Calculated properties

Within PBE, GeSiO4 (I-4) is found to have a theoretical lowest direct band-gap energy E_dir of 5.344 eV. Ba4Ta2O9 (P63/m) (-2.4% biaxial strain in the (0001) plane) was studied in HSEsol, where its theoretical lowest direct band-gap energy E_dir equals 5.597 eV. Within GFN1-xTB (tight binding), HfZr3Se8 (I-42m) is found to have a theoretical lowest direct band-gap energy E_dir of 0.532 eV. Within r²SCAN+D3(BJ), CuGaBr4 (P2/m) is found to have a theoretical lowest direct band-gap energy E_dir of 0.498 eV. Within HSEsol, Ga3AlP3Sb (Pmm2) (on the lattice of Ga3AlAs3Sb) is found to have a theoretical lowest direct band-gap energy E_dir of 1.103 eV. Within r²SCAN, HfGe3O8 (P-42m) (constrained to the HfSn3O8 lattice) is found to have a theoretical lowest direct band-gap energy E_dir of 0.494 eV. Ga5AlN6 (Cm) was studied in HSE06@PBE, where its theoretical lowest direct band-gap energy E_dir equals 3.561 eV. Li4NH (I41/a) was studied in PBEsol, where its theoretical lowest direct band-gap energy E_dir equals 2.318 eV.